Simulation summary

CaF11Ta2 (Ibam) / DFT-r2SCAN / average Bader volume of Ca: 11.4 Å3 / average Bader volume of Ta: 9.6 Å3 / average Bader volume of F: 14.3 Å3
AlAu2CaGa (P4/nmm) / DFT-r2SCAN / average Bader volume of Ca: 14.4 Å3 / average Bader volume of Au: 30.5 Å3 / average Bader volume of Ga: 17.0 Å3 / average Bader volume of Al: 8.7 Å3
Lu4N2S3 (C2/m) / DFT-r2SCAN / average Bader volume of Lu: 13.7 Å3 / average Bader volume of N: 17.9 Å3 / average Bader volume of S: 28.7 Å3
CCo2Pr2Si (Immm) / DFT-r2SCAN / average Bader volume of Pr: 21.3 Å3 / average Bader volume of Co: 16.0 Å3 / average Bader volume of Si: 20.9 Å3 / average Bader volume of C: 12.8 Å3